Simulation summary

PBEsol gives orthorhombic BaCuSn2 in Cmcm (after r2SCAN structural relaxation, unit cell with c < a < b) a ballistic conductance per unit area across the (111) plane of 0.421 ×10¹⁵ S/m².
r2SCAN gives C15 RbBi2 (r2SCAN-optimized geometry) (remark: without dispersion, so weakly bound layers or chains may lie too far apart) a ballistic conductance per unit area across the (001) plane of 0.504 ×10¹⁵ S/m², a ballistic conductance per unit area across the (110) plane of 0.513 ×10¹⁵ S/m² and a ballistic conductance per unit area across the (111) plane of 0.458 ×10¹⁵ S/m².
LAK predicts that CaNiIn4 in Cmcm (r2SCAN structure, axes a < c < b) has a ballistic conductance per unit area across the (001) plane of 0.442 ×10¹⁵ S/m², a ballistic conductance per unit area across the (100) plane of 0.544 ×10¹⁵ S/m², a ballistic conductance per unit area across the (010) plane of 0.355 ×10¹⁵ S/m², a ballistic conductance per unit area across the (110) plane of 0.537 ×10¹⁵ S/m², a ballistic conductance per unit area across the (101) plane of 0.524 ×10¹⁵ S/m² and a ballistic conductance per unit area across the (011) plane of 0.446 ×10¹⁵ S/m².
r²SCAN with spin–orbit coupling predicts that tetragonal PtTl2 in I4/mcm (r2SCAN-optimized geometry) has a ballistic conductance per unit area across the (001) plane of 0.361 ×10¹⁵ S/m², a ballistic conductance per unit area across the (100) plane of 0.453 ×10¹⁵ S/m², a ballistic conductance per unit area across the (110) plane of 0.427 ×10¹⁵ S/m², a ballistic conductance per unit area across the (101) plane of 0.389 ×10¹⁵ S/m² and a ballistic conductance per unit area across the (111) plane of 0.411 ×10¹⁵ S/m².